According to r2SCAN molecular dynamics, one impact of a neutral 5 eV Cl atom on p(2×2) asymmetric-dimer model of clean Si(100) (normal incidence, impact parameters 1.79 Å to top-layer Si and 0.84 Å to Si at depth 1.4 Å, slab at 0 K, depth measured from the topmost host atom, positive inward) (remark: one trajectory, not a mean) has a depth of the impinging particle after 59.3 fs of simulation time of -0.24 Å, a depth of the impinging particle after 80.6 fs of simulation time of 0.22 Å, a depth of the impinging particle after 109.8 fs of simulation time of 0.54 Å, a depth of the impinging particle after 151.8 fs of simulation time of 0.36 Å, a depth of the impinging particle after 193.8 fs of simulation time of -0.11 Å and a depth of the impinging particle after 235.8 fs of simulation time of -0.51 Å.